Simulation summary

| compound | symmetry | case | functional | result |
|---|---|---|---|---|
| ScZrRuPt | F-43m | -1% biaxial strain in the (001) plane | MS2 | density of states within about 0.2 eV of the Fermi level 0.697 states/eV per atom; mean Fermi velocity 4.361 10⁵ m/s; energy relative to the unstrained cell -1.599 meV/atom; mean in-plane stress, positive in tension 0.985 GPa |
| HfTa2C2 | Immm | - | HISS+SOC | calculated band gap 0.00 eV |